Calculated properties

Crystal & Symmetry & Case & Method & Remark & ΔHf (EF = E_VBM + Eg/2) [eV] & Stable charge state q at midgap EF [e] \\
\hline
YAl3N4 & Cm, #8 & N-site Se (Se_N), ordered-alloy cell, site 2a, Al coordination number 4, mean distance to these Al atoms 2.02 Å, with elemental reference states as the atomic chemical potentials & r²SCAN with HSE06 band edges & not converged with the cell's size; not checked against measurements & -0.50 & 1 \\
c-BAs & - & B-site Ag (Ag_B), using elemental reference phases for the atomic chemical potentials & rev-vdW-DF2 with HSE06 band edges & not checked against measurements & 4.04 & 0.00 \\
ordered In0.25Al0.75P & P-43m, #215 & Al-site Rh (Rh_Al), ordered compound, μi set to the pure elements & r²SCAN with HSE06 band edges & not checked against measurements & 2.34 & 0.00 \\
ordered Ga0.5Al0.5Sb & P-4m2, #115 & Cr at an interstitial site (Cr_i), ordered compound, μi set to the pure elements & r²SCAN+rVV10 with HSE06 band edges & a lower state may be missing; not checked against measurements & 1.50 & 1 \\
ordered Sc0.125Al0.875N & Cm, #8 & Pt at an interstitial site (Pt_i), ordered compound, μi set to the pure elements & r²SCAN with HSE06 band edges & a lower state may be missing; not converged with the cell's size; not checked against measurements & 5.31 & 0.00 \\
Ga3AlP4 & P-43m & Pd on Al's site, an ordered alloy, with the pure elements as reservoirs & rev-vdW-DF2 with HSE06 band edges & not checked against measurements & 2.36 & -1 \\
ordered Mg0.25Zn0.75Se & P-43m, #215 & Zn-site Ni (Ni_Zn), ordered compound, μi set to the pure elements & rev-vdW-DF2 with HSE06 band edges & not checked against measurements & 1.88 & 0.00 \\
ordered In0.5Al0.5P & P-4m2, #115 & Al-site Cr (Cr_Al), using elemental reference phases for the atomic chemical potentials & r²SCAN with HSE06 band edges & not checked against measurements & 1.74 & 0.00 \\
antimonselite (Sb2Se3) & - & Se-site Te (Te_Se), 4c Wyckoff site, 3 Sb neighbors at an average of 2.87 Å, chemical potentials referenced to the elemental phases (Δμi = 0) & rev-vdW-DF2 with HSE06 band edges & not checked against measurements & 0.41 & 0.00 \\
normal spinel MgAl2O4 & - & O-site P (P_O), using elemental reference phases for the atomic chemical potentials & rev-vdW-DF2 with HSE06 band edges & not checked against measurements & 9.55 & 0.00 \\
rhombohedral Sb2Te3 & - & Sb-site Rh (Rh_Sb), using elemental reference phases for the atomic chemical potentials & rev-vdW-DF2 with HSE06 band edges & an unsure finite-size correction; not checked against measurements & -0.05 & 0.00 \\
orthorhombic SrBi2Ta2O9 & Cmc2_1, #36 & Bi-site In (In_Bi), using elemental reference phases for the atomic chemical potentials & r²SCAN with HSE06 band edges & not checked against measurements & -0.18 & 0.00 \\